Simulation summary

3C-SiC (F-43m), W on C's site, charge +4, W relaxed off the site, like an interstitial beside a vacancy, no free-carrier scattering, 1e20 defects/cm³; HSE06 (partly with r2SCAN force constants) + T-matrix and Boltzmann transport (remark: the same calculation in r2SCAN missed its lab check on dopants that give free carriers; the defect's scattering is probably a little low; may not be converged in the phonon mesh); LTC at room temperature with a 20 nm boundary MFP: 22.8 W m-1 K-1; LTC at room temperature with a 100 nm boundary MFP: 38.0 W m-1 K-1; LTC at room temperature with a 1000 nm boundary MFP: 49.8 W m-1 K-1